DFT results

Within optB88-vdW, Ca2ZnCl6 (C2/m, #12) is found to have a theoretical smallest direct gap of 4.395 eV.

GaAlBN3 (P63mc, #186) was studied in LDA, where its theoretical smallest direct gap equals 1.850 eV.

Experiment gives unstrained ZnO (wurtzite, P63mc) a band gap of 3.2 eV. Within GW (G0W0@PBE), rock-salt zinc monoxide ([110]–[001] shear strain: +1.5%) is found to have a theoretical smallest direct gap of 2.908 eV.

In2AsAlN4 (Pm, #6) was studied in HSE06@PBE, where its theoretical smallest direct gap equals 1.192 eV.

Within GFN1-xTB (tight binding), HfTi3O8 (C2/m) (-0.75% uniaxial strain along [001]) is found to have a theoretical smallest direct gap of 1.395 eV.

When LiF (Fm-3m) is measured, the band gap is 13.6 eV (direct, at zone centre). Within GW (G0W0@PBE), lithium fluoride (Fm-3m, #225) is found to have a theoretical smallest direct gap of 13.30 eV.

In experiments on unstrained Cs2SnCl6 (vacancy-ordered double perovskite, Fm-3m), the band gap is 3.9 eV. Within PBE, vacancy-ordered double perovskite Cs2SnCl6 (Fm-3m) (-3% biaxial strain in the (001) plane, other dimensions held) is found to have a theoretical smallest direct gap of 2.267 eV.

Experiment gives CdTe (F-43m) at ambient pressure a band gap of 1.5 eV (bulk). Within HSE06@PBE, zinc-blende cadmium(II) telluride (under 2 GPa) is found to have a theoretical smallest direct gap of 1.596 eV.